First-principles data

| Compound | Space group | Case | Theory | Calculated smallest direct gap [eV] |
|---|---|---|---|---|
| AgScPbO4 | I-4 | on the lattice of AgScGeO4 | LDA | 0.559 |